Computed values

Task: estimate the r2SCAN result for L12 zirconium trialuminide [No. 221] (at 3 gigapascals).
Answer: lowest optical phonon at the zone centre (negative if imaginary) 228.5 cm⁻¹

Task: estimate the PBEsol result for monoclinic Y$_{4}$AsP$_{2}$Se [No. 10] ((001) biaxial strain, ε = +0.75%).
Answer: lowest optical phonon at the zone centre (negative if imaginary) 101.5 cm⁻¹

Task: estimate the r2SCAN result for tetragonal VPd$_{7}$ [No. 139].
Answer: lowest optical phonon at the zone centre (negative if imaginary) 102.4 cm⁻¹

Q: What does PET-OMat-S (machine-learned potential) give for tetragonal CaZn$_{2}$Al$_{2}$ [No. 129]?
A: The lowest optical phonon at the zone centre (negative if imaginary) is 66.16 cm⁻¹.